{"compound": "Mn3CrMo2", "space_group": "R-3m", "system": "biaxially strained by -0.5% in the (0001) plane", "method": "MACE-MPA-0 (machine-learned potential)", "volume per atom [A^3/atom]": 12.8}